DFT results

AlCl3 adsorbed on fluorinated rutile SnO2(110) with 4.7 terminal and 4.7 bridging F per nm², adsorbed without dissociation, 0.78/nm²
functional: r²SCAN+rVV10
remark: the gap nearly closes, so it's sensitive to the cell and method; at best metastable, as a reacted form is lower in r2SCAN+rVV10
net Bader charge of the adsorbate: 0.13 e
vacuum level shift upon adsorption: 0.57 eV

CCCCC* on Mo(110)
functional: rev-vdW-DF2
net Bader charge of the adsorbate: -2.75 e
work function change upon adsorption at one adsorbate per 1.12 nm²: 0.16 eV
highest unscaled harmonic adsorbate frequency ω_max: 1345 cm-1

H2S(ads) on a-SiO2, OH site density 4.1 /nm², adsorbed without dissociation, 0.69/nm²
functional: r²SCAN+rVV10
remark: one small patch, and a learned potential made the glass; the surface is metastable, as it has a lower form
net Bader charge of the adsorbate: 0.05 e
vacuum level shift upon adsorption: 0.13 eV

HCOOH adsorbed on monolayer WSe2 (freestanding), adsorbed without dissociation, 0.66/nm²
functional: r²SCAN+rVV10
net Bader charge of the adsorbate: -0.03 e
vacuum level shift upon adsorption: -0.04 eV